When Nb on the In site (Nb<sub>In</sub>) in indium niobate (InNbO<sub>4</sub>) (space group C2/m, no. 12) is calculated with DD-RSH-CAM (remark: further charges may be stable), the (2+/+) defect level above the top of the valence band is 4.49 eV, the (2+/+) defect level below the bottom of the conduction band is 2.01 eV, the (+/0) defect level above the top of the valence band is 4.98 eV, the (+/0) defect level below the bottom of the conduction band is 1.52 eV, the (0/-) defect level above the top of the valence band is 5.44 eV and the (0/-) defect level below the bottom of the conduction band is 1.06 eV. When Dy on Tb's site in BaTb2S4 (space group Pnma) (site 4c at 0.08 0.25 0.9, in the growth that favours it most) is calculated with r²SCAN+rVV10 with HSE06 band edges, the formation energy (E<sub>F</sub> = E<sub>g</sub>/2) is 0.01 eV. We ran r²SCAN+rVV10 on GdH<sub>2</sub>Br (space group R-3m, no. 166) and found that its layer thickness between outermost atomic planes is 7.15 Å, its relaxation strain of the exfoliated layer is 0.0 %, its interlayer distance in the bulk crystal is 10.32 Å and its minimum interatomic separation between neighbouring layers is 3.86 Å. We ran DFT-r2SCAN on a neutral Ge vacancy defect (Vac<sub>Ge</sub>) in lithium niobate-type zinc metagermanate (Ge-rich) and found that its E<sub>form</sub> is 9.95 eV. When Ge on the Mg site (Ge<sub>Mg</sub>) in CaMg<sub>3</sub>GeN<sub>4</sub> (space group Cm, no. 8) (site 2a at 0.34 0 0.54, in equilibrium with the phases into which the crystal would decompose) is calculated with r²SCAN with HSE06 band edges, the formation energy at the VBM for charge state +2 is -1.65 eV and the formation energy at the VBM for charge state 0 is 2.29 eV. When a neutral Cr vacancy in Cr2(PO4)(P2O7) (space group C2/c) (Cr-rich) is calculated with r²SCAN+U, the E<sub>form</sub> is 10.97 eV. When a random substitutional alloy of Ba<sub>4</sub>Nb<sub>1.25</sub>Ta<sub>0.75</sub>O<sub>9</sub> (space group P6<sub>3</sub>/m, no. 176) is calculated with DFT-HSE06, the theoretical band gap is 5.28 eV. We ran DFT-r2SCAN on a (101)-oriented TaAgAu surface (space group P4/nmm, no. 129) (terminated by TaAg over 2 Au) and found that its surface energy is 1.71 J/m2. We ran DFT-r2SCAN on a (11-20)-oriented delafossite copper aluminum oxide surface (space group R-3m, no. 166) (terminated by CuAlO<sub>2</sub> over CuAlO<sub>2</sub>) and found that its onset of empty surface states below the bulk CB edge is 0.26 eV and its half the trace of the surface stress tensor (tensile positive) is 1.0 N/m. We ran r²SCAN+rVV10 with HSE06 band edges on a Zn vacancy defect (Vac<sub>Zn</sub>) in ZnBeTe<sub>2</sub> (space group Pmn2<sub>1</sub>, no. 31) (remark: further charges may be stable) and found that its (-/2-) defect level above the top of the valence band is 0.65 eV and its (-/2-) defect level below the bottom of the conduction band is 1.92 eV. We ran r²SCAN with HSE06 band edges on a H interstitial defect (H<sub>i</sub>) in zinc aluminate spinel (space group Fd-3m, no. 227) (in the growth that favours it most) and found that its formation energy (E<sub>F</sub> = E<sub>g</sub>/2) is 2.00 eV. When InBrF (space group C2/m, no. 12) is calculated with DFT-HSE06, the theoretical band gap energy E<sub>g</sub> of the free-standing monolayer is 3.56 eV.